Computed values

Compound & Space group & Functional & ΔEf [eV/atom] \\
\hline
Hf5Sn3S & P63/mcm, hexagonal & r2SCAN meta-GGA & -0.76 \\
Ac2Al2Ge & Cmcm, orthorhombic & r2SCAN meta-GGA & -0.63 \\
K3PS3 & P213, cubic & r²SCAN+rVV10 & -1.14 \\
Pd3Zn2Al & Cmmm & r2SCAN meta-GGA & -0.70 \\
VIrB3 & Cmcm, orthorhombic & r2SCAN meta-GGA & -0.47 \\
La4RuIn & F-43m, cubic & r2SCAN meta-GGA & -0.43 \\
Na2Ni(PO4)F & P21/c, monoclinic & r²SCAN+U & -2.39 \\
Nb4OTe9I4 & C2/c, monoclinic & r²SCAN+rVV10 & -0.66 \\